First-principles data

| compound | system | functional | remark | log10 of the back-reaction rate constant in s⁻¹ at 250 °C | base-10 logarithm of the reactive sticking coefficient, 250 °C |
|---|---|---|---|---|---|
| bare (0001) face of ruthenium | reaction [C4H8S]H* + RuO4 → [C4H8S]ORuO2(OH)* at a full inhibitor layer of butanethiol (bound by BuSH → C4H9S* + ½ H2; 5.7 per nm²), 1.57 nm² cell, gas at 10 Pa | transition-state theory on rev-vdW-DF2//r2SCAN+rVV10 | not checked against measurements; each molecule is taken to wait as the bound ion; with estimated vibrations | -4.0 | -7.8 |